Calculated properties

monoclinic (P21/c) ZrO2 where Al and Sc occupy 3.12% and 3.12% of the cation sites and compensating vacancies occupy 1.56% of the O sites, zero pressure, one Zr30AlScO63 SQS by DFT-LDA (remark: not checked against measurements) => mean optical dielectric constant 5.22
tetragonal (P42/nmc) Hf0.5Zr0.5O2 with Mg on 3.12% of the cation sites and compensating vacancies on 1.56% of the O sites, clamped to the polar phase's (001) plane at 0% biaxial strain, in its own lowest orientation, one quasi-random Zr16Hf15MgO63 cell by r2SCAN+rVV10 (remark: not checked against measurements; the cell is held, and may deform if free) => mean optical dielectric constant 4.84
tetragonal (P42/nmc) ZrO2 with Gd on 6.25% of the cation sites and compensating vacancies on 1.56% of the O sites, clamped to the polar phase's (001) plane at -1% biaxial strain, in its own lowest orientation, one quasi-random Zr30Gd2O63 cell by DFT (PBEsol) (remark: not checked against measurements) => mean optical dielectric constant 5.50
tetragonal (P42/nmc) HfO2 with Si on 6.25% of the cation sites, clamped to the polar phase's (111) plane at -2% biaxial strain, in its own lowest orientation, one quasi-random Hf30Si2O64 cell by DFT (PBEsol) (remark: not checked against measurements; the tetragonal cell is distorted, and is tetragonal only on average) => mean optical dielectric constant 4.97
Y–Ti co-doped polar o-phase ZrO2 (Pca2_1) with Y on 6.25% and Ti on 3.12% of cation sites, compensated by vacancies on 1.56% of O sites, zero pressure, one Zr29Y2TiO63 SQS by r2SCAN meta-GGA (remark: not checked against measurements) => mean optical dielectric constant 4.99
tetragonal HfO2:Ti (P42/nmc, Ti at 6.25% of cations), in-plane lattice fixed to the polar phase's (001) plane at 0% biaxial strain, most stable orientation of this phase, one Hf30Ti2O64 special quasirandom structure by r2SCAN+rVV10 (remark: not checked against measurements; the tetragonal cell is distorted, and is tetragonal only on average) => mean optical dielectric constant 4.80
monoclinic (P21/c) ZrO2 with Ce on 12.5% of the cation sites, with the dopants clustered on neighbouring sites, stress-free, Zr28Ce4O64 cell by HSE06 hybrid DFT (remark: not checked against measurements) => mean optical dielectric constant 4.61
monoclinic (P21/c) ZrO2 with N on 3.12% of the anion sites and F on 3.12% of the anion sites, no external stress, supercell composition Zr32O60N2F2 by DFT-LDA (remark: not checked against measurements) => mean optical dielectric constant 5.33
non-centrosymmetric orthorhombic ZrO2 (Pca2_1) with a cation-site La fraction of 12.5%, a compensating O-site vacancy fraction of 3.12% and dopant clustering on adjacent sites, no external stress, supercell composition Zr28La4O62 by DFT (PBEsol) (remark: not checked against measurements; the polar phase is strongly distorted) => mean optical dielectric constant 5.38
ZrO2 in the tetragonal P42/nmc structure with Ba replacing 6.25% of the cations, charge-balanced by vacancies on 3.12% of the O sites, zero pressure, one Zr30Ba2O62 SQS by HSE06 hybrid DFT (remark: not checked against measurements; the tetragonal cell is distorted, and is tetragonal only on average) => mean optical dielectric constant 4.63
monoclinic P21/c HfO2 with 6.25% cation-site In doping and 1.56% of O sites vacant for charge compensation, zero pressure, one Hf30In2O63 SQS by r2SCAN meta-GGA (remark: not checked against measurements) => mean optical dielectric constant 4.51
vacancy-compensated, anion-doped Pca2₁ Hf0.5Zr0.5O2 with N on 6.25% of anion sites and 3.12% of O sites empty, zero pressure, one Hf16Zr16O58N4 SQS by r2SCAN meta-GGA (remark: not checked against measurements) => mean optical dielectric constant 5.06
polar orthorhombic (Pca21) ZrO2 with Sc on 9.38% of the cation sites and V on 9.38% of the cation sites, stress-free, one quasi-random Zr26Sc3V3O64 cell by DFT (PBEsol) (remark: not checked against measurements) => mean optical dielectric constant 5.78
P42/nmc-phase HfO2 whose cation sites are 6.25% V and whose anion sites are 3.12% N, zero pressure, one Hf30V2O62N2 SQS by r2SCAN meta-GGA (remark: not checked against measurements; the tetragonal cell is distorted, and is tetragonal only on average) => mean optical dielectric constant 4.93
Ce-substituted HfO2 (monoclinic, P21/c) with a Ce cation fraction of 9.38%, zero pressure, one Hf29Ce3O64 SQS by DFT (PBEsol) (remark: not checked against measurements) => mean optical dielectric constant 5.18
tetragonal Hf0.5Zr0.5O2:Ce (P42/nmc, Ce at 6.25% of cations), in-plane lattice fixed to the polar phase's (001) plane at 0% biaxial strain, most stable orientation of this phase, one Hf15Zr15Ce2O64 special quasirandom structure by r2SCAN+rVV10 (remark: not checked against measurements) => mean optical dielectric constant 5.05